Computed values

formula & space group & system & functional & electron affinity [eV] \\
\hline
SnGeSe2 & P21/m & sheet, 2 layers & HSE06 & 3.41 \\
(11-20) SnAuLa surface & P63mc, #186 & d_slab = 4.8 Å & r2SCAN & 3.51 \\
(100) VLaO4 surface & P4/nbm, #125 & d_slab = 5.7 Å & LDA & 4.05 \\
CuAsSe2 & - & thin (100)-oriented layer, thickness ≈ 8 Å, indices referred to the ordered cell, Sb substituted for the outermost As & HISS & 4.25 \\